Simulation summary

According to r²SCAN+rVV10, La3SnS6 in Cmc21 has a calculated density of 4.56 g/cc, an energy relative to competing phases of 76 meV per atom, an E_coh of 5.44 eV/atom and a N(EF) of 0.13 per eV per atom.

According to DFT (r2SCAN), orthorhombic Gd4O4Se3 in Amm2, no. 38 has a bulk modulus K of 92 GPa.

At the DFT (r2SCAN) level, orthorhombic dicalcium germanide (gap: own, wavelength: 589, thickness: 500) shows a calculated Kane energy parameter of the lowest vertical band-to-band transition of 0.00 eV.

According to hybrid DFT (HSE06), orthorhombic CuY2KS4 in Cmcm, no. 63 has a birefringence Δn (λ = 248 nm, HSE06 bands) of 0.312 and a real part of the complex refractive index at 248 nm from HSE06 bands of 2.49.

According to DFT (r2SCAN), tetragonal Hg3Ca5 in I4/mcm, no. 140 has a lowest Drude plasma frequency in any crystal direction of 2.70 eV, a ħω_p (largest principal component) of 3.09 eV, a plasma frequency along the a axis of 2.70 eV, a plasma frequency ωp along b of 2.70 eV, a ħω_p,c of 3.09 eV and a root mean square Fermi velocity of 3.50 10⁵ m/s.

According to DFT (r2SCAN), hexagonal Ni2Ge (dinickel germanide) in P6_3/mmc, no. 194 has a shear modulus of 51 GPa and a modulus of elasticity of 142 GPa.

According to r²SCAN, from the optical spectrum, zirconium carbosulfide MAX phase has a free-carrier plasma frequency ωp of 3.28 eV.

At the hybrid DFT (HSE06) level, monoclinic In2ZnCu2S5 in Cm, no. 8 shows a largest eigenvalue of the κl tensor at room temperature (HSE06 + BTE) of 8.27 W m-1 K-1.